Calculated properties

[r2SCAN] Lu4Zr3O12 [P1]: centre wavenumber of the strongest Raman band = 464 cm^-1, percentage of the total Raman spectral area in the strongest line = 9, scattering efficiency of the most intense Raman band = 35 ×10⁻⁹ per cm per sr, summed Raman efficiency ΣS_i (all peaks) = 400 ×10⁻⁹ per cm per sr, ⟨ε_∞⟩ = 4.33
[r2SCAN] Hg [P6/mmm]: centre wavenumber of the strongest Raman band = 60 cm^-1
[r2SCAN+rVV10 and r2SCAN] In2GeTe4 [I-4]: centre wavenumber of the strongest Raman band = 113 cm^-1, percentage of the total Raman spectral area in the strongest line = 56, scattering efficiency of the most intense Raman band = 57000 ×10⁻⁹ per cm per sr, summed Raman efficiency ΣS_i (all peaks) = 100000 ×10⁻⁹ per cm per sr, ⟨ε_∞⟩ = 10.83
[r2SCAN+rVV10 and r2SCAN] In2Se3 [I4_1md]: centre wavenumber of the strongest Raman band = 168 cm^-1, percentage of the total Raman spectral area in the strongest line = 58, scattering efficiency of the most intense Raman band = 1800 ×10⁻⁹ per cm per sr, summed Raman efficiency ΣS_i (all peaks) = 3100 ×10⁻⁹ per cm per sr, ⟨ε_∞⟩ = 5.26 [measured: In2Se3 (phase not stated): electronic permittivity 9.53]
[r2SCAN+rVV10 and r2SCAN] La3CuSiSe7 [P63]: centre wavenumber of the strongest Raman band = 224 cm^-1, percentage of the total Raman spectral area in the strongest line = 34, scattering efficiency of the most intense Raman band = 940 ×10⁻⁹ per cm per sr, summed Raman efficiency ΣS_i (all peaks) = 2800 ×10⁻⁹ per cm per sr, ⟨ε_∞⟩ = 7.57
[r2SCAN] Ca5Ge3O11 [P-1]: centre wavenumber of the strongest Raman band = 764 cm^-1, percentage of the total Raman spectral area in the strongest line = 19, scattering efficiency of the most intense Raman band = 55 ×10⁻⁹ per cm per sr, summed Raman efficiency ΣS_i (all peaks) = 280 ×10⁻⁹ per cm per sr, ⟨ε_∞⟩ = 3.16
[r2SCAN] TiSn7O16 [Immm]: centre wavenumber of the strongest Raman band = 612 cm^-1, percentage of the total Raman spectral area in the strongest line = 30, scattering efficiency of the most intense Raman band = 67 ×10⁻⁹ per cm per sr, summed Raman efficiency ΣS_i (all peaks) = 230 ×10⁻⁹ per cm per sr, ⟨ε_∞⟩ = 4.37
[r2SCAN] Nb2Co2InSb [I-42d]: centre wavenumber of the strongest Raman band = 207 cm^-1, percentage of the total Raman spectral area in the strongest line = 37, scattering efficiency of the most intense Raman band = 7500 ×10⁻⁹ per cm per sr, summed Raman efficiency ΣS_i (all peaks) = 21000 ×10⁻⁹ per cm per sr, ⟨ε_∞⟩ = 22.73